Simulation summary

| Crystal | Symmetry | System | Method | Remark | Electron effective mass [m0] |
|---|---|---|---|---|---|
| GeBi₂Te₄ | - | isolated sheet | GGA-PBE | - | 0.09 |
| BaPbTi₂O₆ | Pmm2 | +3% [001]/[010] shear strain | PW91 | doubtful | 0.71 |
| orthorhombic ZnSiN₂ | - | uniaxial strain ∥ [100]: +0.5% | GGA-PBE | - | 0.33 |
| Mg₃Al₂N₄ | C2/c | (100) in-plane biaxial strain of +2% | LDA | - | 0.26 |
| NaAgFBr | R3m | - | GGA-PBEsol | - | 0.34 |
| LuSi₂NbO₈ | I-4m2 | - | SCAN | doubtful | 2.29 |
| alpha-GaAsO₄ | P3₁21 | (11-20) in-plane biaxial strain of -3% | LDA | - | 0.44 |
| hexagonal La₂O₂S | - | - | r²SCAN | - | 0.97 |